{"formula": "PdHF₆", "sg": "C2/m, #12", "case": "neutral Pd interstitial (Pdᵢ), 32-atom supercell", "xc": "optB88-vdW", "density of states within about 0.4 eV of the Fermi energy [states/eV per atom]": 0.410}
{"formula": "Zr4RuN2", "sg": "Cmcm", "case": "Hf substituting for Zr (next to 2 N and 2 Ru), 1 in 16", "xc": "optB86b-vdW", "density of states within about 0.4 eV of the Fermi energy [states/eV per atom]": 0.510}
{"formula": "Sr₄Bi₂Sb", "sg": "I4̄2d, #122", "case": "neutral vacancy on the Bi sublattice (V_Bi), 28-atom supercell", "xc": "hybrid DFT (HSE06)", "density of states within about 0.4 eV of the Fermi energy [states/eV per atom]": 0.375}
{"formula": "Sr₃Ag₃Zn₈", "sg": "C2/m, #12", "case": "substitutional Ga impurity at the Zn site (Ga_Zn) (5-fold site), substituted fraction x = 1/16", "xc": "hybrid DFT (HSE06)", "density of states within about 0.4 eV of the Fermi energy [states/eV per atom]": 0.390}
{"formula": "Ti₄InC₂P", "sg": "P6̄m2, #187", "xc": "HISS", "density of states within about 0.4 eV of the Fermi energy [states/eV per atom]": 0.334}
{"formula": "PdAu₂Cu₄Sn₅", "sg": "P3m1, #156", "case": "neutral Pd-on-Cu antisite defect (Pd_Cu) (site 3 of 4), 36-atom supercell", "xc": "DFT-PBEsol", "density of states within about 0.4 eV of the Fermi energy [states/eV per atom]": 0.418}
{"formula": "HfSnS₂Te₂", "sg": "P3̄m1, #164", "case": "neutral Sn-on-Hf antisite defect (Sn_Hf), 24-atom supercell", "xc": "r²SCAN+D3(BJ)", "density of states within about 0.4 eV of the Fermi energy [states/eV per atom]": 0.217}
{"formula": "TaMoTe4", "sg": "Pmn21", "xc": "r²SCAN+D3(BJ)", "density of states within about 0.4 eV of the Fermi energy [states/eV per atom]": 0.394}
{"formula": "In₄GeS₃", "sg": "Pmmn, #59", "case": "substitutional Au impurity at the Ge site (Au_Ge), substituted fraction x = 1/4", "xc": "vdW-DF-cx", "density of states within about 0.4 eV of the Fermi energy [states/eV per atom]": 0.194}
{"formula": "Sr₄Pt₃Ga", "sg": "Pmm2, #25", "case": "neutral vacancy on the Sr sublattice (V_Sr) (next to 2 Ga and 5 Pt), 32-atom supercell", "xc": "BLYP", "density of states within about 0.4 eV of the Fermi energy [states/eV per atom]": 0.442}
{"formula": "Pd₂F₅", "sg": "P1̄, #2", "case": "neutral vacancy on the Pd sublattice (V_Pd) (site 2 of 2), 28-atom supercell", "xc": "hybrid DFT (HSE06)", "remark": "doubtful: the result may owe much to the strain of another method's geometry", "density of states within about 0.4 eV of the Fermi energy [states/eV per atom]": 0.193}
{"formula": "TiAl3-type Pd₃In", "sg": "I4/mmm, #139", "case": "substitutional Sb impurity at the Pd site (Sb_Pd) (site 2 of 2), doped with 4.17% antimony", "xc": "DFT (r2SCAN)", "remark": "doubtful: the average over energy may be far from the value at the Fermi level itself, and can even change the other way", "density of states within about 0.4 eV of the Fermi energy [states/eV per atom]": 0.416}